{"formula": "low-density a-InGaZnO4 (ρ = 5.24 g/cm³)", "case": "Zn atom (bonded to 3 O and 1 H; to 4 O without the defect; 1.78 Å from the defect) at interstitial H (charge -1; as H on metal; nearest metals Zn at 1.7 Å, Zn at 1.8 Å, Zn at 3.5 Å, Ga at 3.6 Å and In at 3.7 Å)", "xc": "DFT-r2SCAN", "remark": "such values missed their lab check; a learned potential made the glass; usually not the lowest form at this charge; includes a lasting rearrangement of the glass", "⁶⁷Zn NMR quadrupolar coupling parameter C_Q [MHz]": 26.6, "η (EFG)": 0.42}